{"compound": "polar Pca2_1 Hf0.5Zr0.5O2(001) slab between the O faces of two RuO2(100) electrodes shorted together", "system": "8 cation planes thick, ordered alloy, rutile RuO2 strained to fit the film, abrupt single-domain model, polarization counted from cubic fluorite, with 1/2 H added for each outermost cation at its top interface, polarized toward the top interface, at the interface that the polarization points away from", "method": "r2SCAN+rVV10", "remark": "not checked against measurements; an electrode reconstructed; the film reconstructed here", "2D density of Hf(film)···Ru(electrode) close contacts [per nm²]": 6.3, "shortest contact distance between film Hf and electrode Ru atoms [angstrom]": 3.06, "average Hf(film)–Ru(electrode) bond length [angstrom]": 3.21}